Simulation summary

When Li3FeF6 (R3) is calculated with r2SCAN+U, the density is 3.22 g/cm³ and the energy above competing phases is -8 meV/atom.
We ran DFT (r2SCAN) on B3O4F (Cmc2_1) and found that its density is 3.00 g/cm³, its energy above competing phases is 54 meV/atom and its cohesive energy is 6.42 eV/atom.
When Au3K3As2 (R-3m) is calculated with r2SCAN+rVV10, the density is 6.66 g/cm³, the energy above competing phases is -53 meV/atom and the cohesive energy is 3.08 eV/atom.
When Hf2Co2SbAs (I-42d) is calculated with DFT (r2SCAN), the density is 10.83 g/cm³, the energy above competing phases is 28 meV/atom and the cohesive energy is 5.33 eV/atom.
When Gd2O3 (Pnma) is calculated with DFT (r2SCAN), the density is 8.93 g/cm³, the energy above competing phases is 81 meV/atom and the cohesive energy is 6.95 eV/atom. As measured, Gd2O3 (Ia-3) has a density of 7.6 g/cm³ (X-ray density).
When Ni5Mn4Mg (Cmmm) is calculated with r2SCAN+rVV10, the density is 7.36 g/cm³, the energy above competing phases is 147 meV/atom, the cohesive energy is 4.13 eV/atom and the states at Fermi level is 0.61 per eV per atom.
When beta-copper diarsenate is calculated with DFT (r2SCAN), the density is 4.74 g/cm³ and the energy above competing phases is 9 meV/atom. When Cu2As2O7 (monoclinic) is measured, the density is 4.67 g/cm³.
When Ag2PtCl6 (R-3) is calculated with DFT (PBE), the density is 4.06 g/cm³, the energy above competing phases is -63 meV/atom and the cohesive energy is 2.66 eV/atom.
We ran DFT (r2SCAN) on ZrNH (Cmce) and found that its density is 4.45 g/cm³, its energy above competing phases is 87 meV/atom and its cohesive energy is 5.48 eV/atom.
When CsHfTaO5 (C2/m) is calculated with DFT (PBEsol), the density is 7.23 g/cm³.
We ran r2SCAN+U+rVV10 on CrBaO2 (P4/mmm) and found that its density is 5.98 g/cm³ and its energy above competing phases is 69 meV/atom.
When Cs2SiTe3 (C2/m) is calculated with DFT (PBE), the density is 3.89 g/cm³ and the cohesive energy is 2.92 eV/atom.
We ran DFT (r2SCAN) on sodium manganese trichloride (Pnma) and found that its density is 2.82 g/cm³, its energy above competing phases is 7 meV/atom and its cohesive energy is 3.45 eV/atom. When NaMnCl3 (ilmenite type, R-3) is measured, the density is 2.62 g/cm³ (293 K, immersion in toluene).
We ran r2SCAN+rVV10 on AuCs2Br (Fm-3m) and found that its density is 5.92 g/cm³, its energy above competing phases is 18 meV/atom and its cohesive energy is 2.88 eV/atom.
We ran DFT (r2SCAN) on ReW (Pm-3m) and found that its density is 20.03 g/cm³, its energy above competing phases is 75 meV/atom, its cohesive energy is 7.69 eV/atom and its states at Fermi level is 0.78 per eV per atom.
We ran r2SCAN+rVV10 on lead bismuth oxyiodide (C2/m) and found that its density is 8.20 g/cm³, its energy above competing phases is 26 meV/atom and its cohesive energy is 3.80 eV/atom.